| crystal | space group | theory | remark | energy of mixing ΔE_mix (reference states: Cs2ZnF5 and Cs2ZnCl5, both in space group P4/mmm) [meV per atom] |
|---|---|---|---|---|
| ZnCs2Cl2F3 | Cmmm | SevenNet-l3i5 (machine-learned potential) | doubtful: the cell and its end members may not have kept one structure | -53.54 |